Simulation summary

face-centered cubic ruthenium, (311)-oriented surface, 6.9 Å thick by PBE => surface energy 2.9 J/m2
rhombohedral Ni1 Pd1 [R-3m], (10-10)-oriented surface, 6.1 Å thick by PBEsol => surface energy 2.0 J/m2